| crystal | case | functional | remark | result |
|---|---|---|---|---|
| ZrF₄(100) in the β phase | ligand transfer F* + SiCl3(CH3) → Cl* + SiFCl2(CH3), which hands Cl to a top Zr atom (originally bonded to 6 F), 1.54 nm² cell | r2SCAN+rVV10 | - | Bader charge of the reacting Zr at the TS 2.86 e; Bader charge of the reacting F at the TS -0.81 e; Bader charge of the reacting Si at the TS 2.96 e; Bader charge of the reacting Cl at the TS -0.65 e |
| α-cristobalite SiO2(101) with 4.9 single silanols per nm² | reaction Zr-O-H* + Zr(NMe2)4 → Zr-O-Zr(NMe2)3* + HNMe2 (next cycle's ligand exchange; following O-H* + ZrCl4 → O-ZrCl3* + HCl and then O-ZrCl3* + H2O → O-ZrCl2(OH)* + HCl and then O-ZrCl2(OH)* + H2O → O-ZrCl(OH)2* + HCl and then O-ZrCl(OH)2* + H2O → O-Zr(OH)3* + HCl; the grafted Zr is bonded to one O and one OH of the surface), 1.63 nm² cell | r2SCAN+rVV10 | charges from the smooth valence density | q_Bader(reacting Zr) at the TS 2.43 e; q_Bader(reacting N) at the TS -1.30 e |